Within r2SCAN, the (11-20) surface of Cs2Y2S3Te (P3m1) (10.3 Å film) is found to have an electron affinity χ of 1.9 eV. Within SOGGA, the (100) surface of LaNiRuGe2 (I-4m2) (6.1 Å film) is found to have an electron work function of 3.7 eV. Within PBEsol, Sc<sub>2</sub>Mn<sub>3</sub>Al intermetallic (R-3m) is found to have a density of electronic states g(E) within roughly 0.4 eV on either side of the Fermi level of 0.981 states/eV per atom. A film with its surfaces parallel to the (010) planes of potassium lithium antimonide (KLi<sub>2</sub>Sb) (ca. 14 Å thick, in the ordered crystal's own setting, outermost Li sites occupied by In) was studied in HISS+SOC, where its IP equals 4.4 eV.